We ran DFT (r2SCAN) on cubic F₇K in I4̄3m and found that its formation energy is -0.77 eV atom⁻¹.
We ran DFT (r2SCAN) on Ca3NS in P3m1 and found that its formation energy is -1.38 eV atom⁻¹.